Calculated properties

| Crystal | Functional | Result |
|---|---|---|
| elementary step cyclo[C(CH(CH$_{3}$)$_{2}$)CH$_{2}$CH$_{2}$C(CH$_{3}$)CHCH]* -> cyclo[C(CH(CH$_{3}$)$_{2}$)CHCH$_{2}$C(CH$_{3}$)CHCH]* + H* on the Ru(0001) surface | rev-vdW-DF2 | C-H distance in the transition state (breaking bond) 1.48 Å; magnitude of the transition state's imaginary frequency (rigid slab) 903 cm-1; net Bader charge on the adsorbate in the transition state -0.36 e; zero-point correction to the forward barrier -0.10 eV |
| conversion of adsorbed CH$_{3}$NC(CH$_{3}$)NCH$_{2}$ and adsorbed oxygen into adsorbed CH$_{3}$NC(CH$_{3}$)NCH and adsorbed OH on Rh(111) | rev-vdW-DF2 | C-H distance in the transition state (breaking bond) 1.37 Å; H-O distance in the transition state (forming bond) 1.28 Å; magnitude of the transition state's imaginary frequency (rigid slab) 1570 cm-1; net Bader charge on the adsorbate in the transition state -0.85 e; zero-point correction to the forward barrier -0.16 eV |